DFT results

* Ag$_2$CuAl [P2/m, No. 10], neutral point defect $\mathrm{V_{Cu}}$, 32-atom cell: r2SCAN meta-GGA density of states within about 0.4 eV of the Fermi level 0.269 states/eV per atom
* B11 TiAu [P4/nmm], Ag substituting for Au, 6.25% Ag: HSE06 hybrid DFT density of states within about 0.4 eV of the Fermi level 0.384 states/eV per atom
* Fe$_3$Pt$_4$Ni [Pmma, No. 51]: BLYP density of states within about 0.4 eV of the Fermi level 0.845 states/eV per atom, spin polarisation near the Fermi level -46.66 %, largest spin moment on one atom 3.008 μB
* RhCu [P4/nmm]: DFT (PBEsol) density of states within about 0.4 eV of the Fermi level 0.995 states/eV per atom
* Au$_7$Ag$_3$Sn$_2$ [P2/m, No. 10], point defect $\mathrm{In_{Sn}}$, 1 in 4: DFT-LDA density of states within about 0.4 eV of the Fermi level 0.345 states/eV per atom
* TaMoIr$_2$Co$_4$ [Amm2, No. 38], neutral point defect $\mathrm{V_{Ta}}$, 32-atom cell: r2SCAN meta-GGA density of states within about 0.4 eV of the Fermi level 0.727 states/eV per atom, spin polarisation near the Fermi level -34.73 %, net spin moment of the cell 17.41 μB, largest spin moment on one atom 1.670 μB
* Mg$_3$Y$_3$CuZnGa [P3, No. 143], neutral point defect $\mathrm{V_{Mg}}$, 27-atom cell: DFT (PBEsol) density of states within about 0.4 eV of the Fermi level 0.809 states/eV per atom
* W$_3$ReSSe$_7$ [P1, No. 1], point defect $\mathrm{Sc_{W}}$ (next to 2 S and 4 Se), 1 in 6: HSE06+D3(BJ) density of states within about 0.4 eV of the Fermi level 0.264 states/eV per atom